{"compound": "CCCHO* + O* → CCCO* + OH* on Ru(10-15)", "method": "r2SCAN+rVV10//rev-vdW-DF2", "remark": "the same calculation in rev-vdW-DF2 missed its lab check", "activation barrier from the separately adsorbed reactants [eV]": 1.79}
{"compound": "CCHCHCHCCC* + O* → CCCHCHCCC* + OH* on Mo(110)", "method": "r2SCAN+rVV10//rev-vdW-DF2", "remark": "the same calculation in rev-vdW-DF2 missed its lab check; the barrier may be far too high, as the path may not begin at the reactant's lowest pose", "activation barrier from the separately adsorbed reactants [eV]": 1.94}